Simulation summary

Hg$_{2}$GeSe$_{4}$(001) deposited on PbS(100) / r²SCAN+rVV10 with HSE06 band edges / valence offset (film less substrate): -1.07 eV
interface of MgS with MgS$_{1-x}$Se$_{x}$ (x = 0.3125) (substrate: GaAs(110)) / HSE06+SOC / electron barrier from the first layer into the second: -0.047 eV / hole barrier from the first layer into the second: -0.493 eV / theoretical first layer's gap: 4.532 eV / theoretical second layer's gap: 3.992 eV